(001) silicon with HfO2 over an interlayer of SiO2, interstitial H (charge -1; 1.4 Å into the amorphous SiO2 from the Si/SiO2 interface at the channel's upper face; nearest its centre are H at 0.0 Å, Si at 1.5 Å and O at 2.4 Å) in a stack; PBEsol on HSE06 geometries (remark: atoms' shifts narrowly missed their lab check; one small model of the interface); defect-induced O 1s core-level binding-energy shift without final-state effects, for an individual atom 4.1 Å from the defect centre: -0.18 eV; defect-induced O 1s core-level binding-energy shift without final-state effects, for an individual atom 4.2 Å from the defect centre: -0.01 eV; defect-induced Si 2p core-level binding-energy shift without final-state effects, for an individual atom 4.2 Å from the defect centre: -0.19 eV
SiO2 film on (11-20)-oriented 4H-SiC, O vacancy (charge 0; 1.7 Å into the amorphous SiO2 from the interface; nearest its centre are Si at 1.5 Å, Si at 1.6 Å and O at 2.5 Å) in a stack; PBEsol on HSE06 geometries (remark: atoms' shifts narrowly missed their lab check; one small model of the interface); defect-induced O 1s core-level binding-energy shift without final-state effects, for an individual atom 3.0 Å from the defect centre: -0.22 eV; defect-induced C 1s core-level binding-energy shift without final-state effects, for an individual atom 3.1 Å from the defect centre: -0.10 eV; defect-induced O 1s XPS binding energy shift in the initial-state approximation, averaged over 2 atoms located 3.1 Å from the center of the defect: 0.10 eV; defect-induced Si 2p core-level binding-energy shift without final-state effects, for an individual atom 3.4 Å from the defect centre: 0.05 eV; defect-induced O 1s XPS binding energy shift in the initial-state approximation, averaged over 3 atoms located 3.5 Å from the center of the defect: 0.02 eV; defect-induced O 1s core-level binding-energy shift without final-state effects, for an individual atom 3.6 Å from the defect centre: 0.03 eV
monoclinic HfO2(010) film contacted on both sides by Mo(110), O vacancy (4.0 Å into the monoclinic HfO2(010) from the electrode's outer plane; nearest its centre are Hf at 2.1 Å, Hf at 2.2 Å and Hf at 2.3 Å) in a stack; PBEsol on r²SCAN geometries (remark: atoms' shifts narrowly missed their lab check; one small model of the interface); defect-induced ΔE_B(O 1s) (initial state, one atom 2.6 Å from the defect center, higher of 2 distinct values there): 0.14 eV; defect-induced O 1s core-level binding-energy shift without final-state effects, for an individual atom 2.8 Å from the defect centre: 0.06 eV; defect-induced O 1s core-level binding-energy shift without final-state effects, for an individual atom 3.0 Å from the defect centre: -0.02 eV; defect-induced O 1s core-level binding-energy shift without final-state effects, for an individual atom 3.3 Å from the defect centre: 0.01 eV; defect-induced O 1s XPS binding energy shift in the initial-state approximation, averaged over 2 atoms located 3.5 Å from the center of the defect: -0.01 eV; defect-induced O 1s core-level binding-energy shift without final-state effects, for an individual atom 3.6 Å from the defect centre: 0.00 eV
a-HfO2/a-In3GaZn2O8 stack, O vacancy (charge 0; 4.0 Å into the amorphous In3GaZn2O8 from the interface; nearest its centre are O at 1.5 Å, In at 2.0 Å and Zn at 2.1 Å) in a stack; PBEsol on HSE06 geometries (remark: atoms' shifts narrowly missed their lab check; one small model of the interface; includes a wider rearrangement of the stack; atoms move off their sites; the defect has rebonded away from its first site); defect-induced O 1s core-level binding-energy shift without final-state effects, for an individual atom 1.5 Å from the defect centre: 0.83 eV; defect-induced In 3d core-level binding-energy shift without final-state effects, for an individual atom 2.0 Å from the defect centre: 0.00 eV; defect-induced Zn 2p core-level binding-energy shift without final-state effects, for an individual atom 2.1 Å from the defect centre: 0.70 eV; defect-induced initial-state In 3d binding-energy shift for one atom 2.1 Å from the defect center (lower-valued of 2 site types at that distance): 0.06 eV; defect-induced ΔE_B(In 3d) (initial state, one atom 2.1 Å from the defect center, higher of 2 distinct values there): 0.16 eV; defect-induced O 1s core-level binding-energy shift without final-state effects, for an individual atom 2.8 Å from the defect centre: 0.09 eV
monoclinic HfO2(010) between TiN(001) electrodes with 7.5 more O per nm², C on O's site (1.0 Å outside the electrode's outer plane; nearest its centre are C at 0.0 Å, O at 1.4 Å and N at 1.4 Å) in a stack; PBEsol on r²SCAN geometries (remark: atoms' shifts narrowly missed their lab check; one small model of the interface; includes a wider rearrangement of the stack; atoms move off their sites); defect-induced ΔE_B(O 1s) (initial state, one atom 2.7 Å from the defect center, higher of 2 distinct values there): 0.05 eV; defect-induced N 1s core-level binding-energy shift without final-state effects, for an individual atom 2.8 Å from the defect centre: 0.16 eV; defect-induced Ti 2p core-level binding-energy shift without final-state effects, for an individual atom 2.9 Å from the defect centre: 0.04 eV; defect-induced Ti 2p core-level binding-energy shift without final-state effects, for an individual atom 3.0 Å from the defect centre: 0.12 eV; defect-induced Hf 4f core-level binding-energy shift without final-state effects, for an individual atom 3.1 Å from the defect centre: 0.04 eV; defect-induced N 1s core-level binding-energy shift without final-state effects, for an individual atom 3.1 Å from the defect centre: 0.04 eV
a-Al2O3/(-201) β-Ga2O3 heterostructure, O vacancy with added 2 H (charge +2; 0.6 Å into the amorphous Al2O3 from the interface; nearest its centre are H at 0.8 Å, H at 1.5 Å and Al at 2.1 Å) in a stack; PBEsol on HSE06 geometries (remark: atoms' shifts narrowly missed their lab check; one small model of the interface; the glass has partly ordered; atoms move off their sites); defect-induced O 1s core-level binding-energy shift without final-state effects, for an individual atom 2.8 Å from the defect centre: 0.48 eV; defect-induced O 1s core-level binding-energy shift without final-state effects, for an individual atom 2.9 Å from the defect centre: 1.77 eV; defect-induced initial-state O 1s binding-energy shift for one atom 3.0 Å from the defect center (lower-valued of 2 site types at that distance): 0.71 eV; defect-induced ΔE_B(O 1s) (initial state, one atom 3.0 Å from the defect center, higher of 2 distinct values there): 1.21 eV; defect-induced Ga 2p core-level binding-energy shift without final-state effects, for an individual atom 3.1 Å from the defect centre: 0.47 eV; defect-induced O 1s core-level binding-energy shift without final-state effects, for an individual atom 3.1 Å from the defect centre: 0.68 eV
a-HfO2/a-InGaZnO4 stack, Ga vacancy with added 2 H (charge -1; 4.0 Å into the amorphous InGaZnO4 from the interface; nearest its centre are In at 0.4 Å, O at 2.0 Å and O at 2.1 Å) in a stack; PBEsol on HSE06 geometries (remark: atoms' shifts narrowly missed their lab check; one small model of the interface; includes a wider rearrangement of the stack; the passivant doesn't stay bonded at the defect); defect-induced initial-state O 1s binding-energy shift for one atom 3.7 Å from the defect center (lower-valued of 2 site types at that distance): -0.58 eV; defect-induced ΔE_B(O 1s) (initial state, one atom 3.7 Å from the defect center, higher of 2 distinct values there): 0.15 eV; defect-induced O 1s core-level binding-energy shift without final-state effects, for an individual atom 3.8 Å from the defect centre: 0.93 eV; defect-induced initial-state In 3d binding-energy shift for one atom 3.9 Å from the defect center (lower-valued of 2 site types at that distance): -0.24 eV; defect-induced ΔE_B(In 3d) (initial state, one atom 3.9 Å from the defect center, higher of 2 distinct values there): 0.20 eV; defect-induced Zn 2p core-level binding-energy shift without final-state effects, for an individual atom 4.0 Å from the defect centre: 0.03 eV
a-Al2O3/a-In3GaZn2O8 stack, O vacancy (charge 0; 0.6 Å into the amorphous In3GaZn2O8 from the interface; nearest its centre are Al at 1.6 Å, In at 1.8 Å and Ga at 2.4 Å) in a stack; PBEsol on HSE06 geometries (remark: atoms' shifts narrowly missed their lab check; one small model of the interface); defect-induced O 1s core-level binding-energy shift without final-state effects, for an individual atom 3.3 Å from the defect centre: -0.43 eV; defect-induced O 1s core-level binding-energy shift without final-state effects, for an individual atom 3.6 Å from the defect centre: -0.11 eV; defect-induced Zn 2p core-level binding-energy shift without final-state effects, for an individual atom 3.7 Å from the defect centre: 0.06 eV; defect-induced Zn 2p core-level binding-energy shift without final-state effects, for an individual atom 3.9 Å from the defect centre: -0.03 eV
nitrided SiO2/Si(001), regular Si-Si bond with added H and OH (charge 0; 1.0 Å into the Si from the interface; nearest its centre are O at 1.0 Å, H at 1.4 Å and Si at 1.5 Å) in a stack; PBEsol on HSE06 geometries (remark: atoms' shifts narrowly missed their lab check; one small model of the interface); defect-induced O 1s core-level binding-energy shift without final-state effects, for an individual atom 5.2 Å from the defect centre: 0.03 eV; defect-induced Si 2p core-level binding-energy shift without final-state effects, for an individual atom 5.3 Å from the defect centre: -0.03 eV; defect-induced Si 2p core-level binding-energy shift without final-state effects, for an individual atom 5.4 Å from the defect centre: -0.08 eV
orthorhombic Hf0.5Zr0.5O2(100) film on an amorphous SiO2 substrate, O vacancy with added 2 F (charge +2; 0.3 Å into the orthorhombic Hf0.5Zr0.5O2 from the interface; nearest its centre are F at 1.3 Å, Hf at 1.3 Å and O at 1.7 Å) in a stack; PBEsol on HSE06 geometries (remark: atoms' shifts narrowly missed their lab check; one small model of the interface; the alloy is an ordered stand-in; the defect has rebonded away from its first site); defect-induced ΔE_B(O 1s) (initial state, one atom 5.1 Å from the defect center, higher of 2 distinct values there): 0.41 eV
m-phase ZrO2(010) film between TiN(001) contacts with 5.5 added oxygen atoms per square nanometer, O vacancy (4.2 Å into the monoclinic ZrO2(010) from the electrode's outer plane; nearest its centre are O at 1.6 Å, Zr at 2.2 Å and Zr at 2.3 Å) in a stack; PBEsol on r²SCAN geometries (remark: atoms' shifts narrowly missed their lab check; one small model of the interface); defect-induced O 1s XPS binding energy shift in the initial-state approximation, averaged over 2 atoms located 3.6 Å from the center of the defect: 0.10 eV; defect-induced O 1s XPS binding energy shift in the initial-state approximation, averaged over 2 atoms located 3.7 Å from the center of the defect: 0.01 eV
SiO2 on Si0.5Ge0.5(001) biaxially strained to the Si lattice constant, Si dangling bond (backed by two Si and one Ge, a centre of the Pb family) (charge -1; 0.7 Å into the Si0.5Ge0.5 from the interface; nearest its centre are Si at 0.0 Å, Si at 2.3 Å and Si at 2.3 Å) in a stack; PBEsol on HSE06 geometries (remark: atoms' shifts narrowly missed their lab check; one small model of the interface; the alloy is an ordered stand-in); defect-induced ΔE_B(O 1s) (initial state, one atom 3.5 Å from the defect center, higher of 2 distinct values there): -0.32 eV; defect-induced Ge 2p core-level binding-energy shift without final-state effects, for an individual atom 3.7 Å from the defect centre: -0.33 eV; defect-induced Si 2p XPS binding energy shift in the initial-state approximation, averaged over 2 atoms located 3.7 Å from the center of the defect: -0.34 eV; defect-induced O 1s core-level binding-energy shift without final-state effects, for an individual atom 3.9 Å from the defect centre: -0.34 eV; defect-induced O 1s core-level binding-energy shift without final-state effects, for an individual atom 4.0 Å from the defect centre: -0.30 eV; defect-induced Ge 2p core-level binding-energy shift without final-state effects, for an individual atom 4.1 Å from the defect centre: -0.35 eV
a-ZrO2/a-Al2O3 stack, O vacancy (charge +2; 1.1 Å into the amorphous Al2O3 from the interface; nearest its centre are O at 1.5 Å, Al at 1.7 Å and Al at 2.2 Å) in a stack; PBEsol on HSE06 geometries (remark: atoms' shifts narrowly missed their lab check; one small model of the interface); defect-induced O 1s core-level binding-energy shift without final-state effects, for an individual atom 3.4 Å from the defect centre: 0.18 eV; defect-induced initial-state Al 2p binding-energy shift for one atom 3.5 Å from the defect center (lower-valued of 2 site types at that distance): 0.09 eV; defect-induced ΔE_B(Al 2p) (initial state, one atom 3.5 Å from the defect center, higher of 2 distinct values there): 0.29 eV; defect-induced O 1s core-level binding-energy shift without final-state effects, for an individual atom 3.5 Å from the defect centre: 0.29 eV; defect-induced O 1s core-level binding-energy shift without final-state effects, for an individual atom 3.6 Å from the defect centre: 0.56 eV
a-Al2O3/a-InGaZn4O7 stack, O vacancy (charge +2; 0.1 Å into the amorphous Al2O3 from the interface; nearest its centre are Al at 2.0 Å, Zn at 2.1 Å and O at 2.2 Å) in a stack; PBEsol on HSE06 geometries (remark: atoms' shifts narrowly missed their lab check; one small model of the interface; includes a wider rearrangement of the stack); defect-induced O 1s core-level binding-energy shift without final-state effects, for an individual atom 3.0 Å from the defect centre: 0.47 eV; defect-induced Zn 2p core-level binding-energy shift without final-state effects, for an individual atom 3.3 Å from the defect centre: 0.44 eV; defect-induced O 1s XPS binding energy shift in the initial-state approximation, averaged over 2 atoms located 3.4 Å from the center of the defect: 0.64 eV; defect-induced O 1s core-level binding-energy shift without final-state effects, for an individual atom 3.5 Å from the defect centre: 0.70 eV
orthorhombic Hf0.5Zr0.5O2 slab between the (111) surfaces of two TiN electrodes, with a further 5.6 O atoms per square nanometre, N on O's site (4.0 Å into the orthorhombic Hf0.5Zr0.5O2 from the electrode's outer plane that the polarization points towards; nearest its centre are N at 0.0 Å, Hf at 2.0 Å and Zr at 2.1 Å) in a stack; PBEsol on r²SCAN geometries (remark: atoms' shifts narrowly missed their lab check; one small model of the interface; the oxide has a head-to-head domain wall); defect-induced initial-state O 1s binding-energy shift for one atom 2.6 Å from the defect center (lower-valued of 2 site types at that distance): -0.11 eV; defect-induced ΔE_B(O 1s) (initial state, one atom 2.6 Å from the defect center, higher of 2 distinct values there): 0.00 eV; defect-induced O 1s core-level binding-energy shift without final-state effects, for an individual atom 2.7 Å from the defect centre: -0.04 eV; defect-induced O 1s core-level binding-energy shift without final-state effects, for an individual atom 2.8 Å from the defect centre: -0.01 eV; defect-induced O 1s core-level binding-energy shift without final-state effects, for an individual atom 3.2 Å from the defect centre: -0.05 eV; defect-induced O 1s XPS binding energy shift in the initial-state approximation, averaged over 2 atoms located 3.3 Å from the center of the defect: -0.08 eV